First-principles data

## NbSiC2(10-10) surface (space group P63mc), t_film = 5.5 Å
DFT-LDA results
mean distance to the nearest neighbour: 1.871 Å
distance between the film's outermost nuclei: 5.136 Å
shortest distance between two atoms: 1.800 Å